Calculated properties

1. Au$_2$PdIn$_3$Sn$_6$ in Cm: PBEsol Pd-site bond length averaged over the 8 nearest neighbours 2.786 Å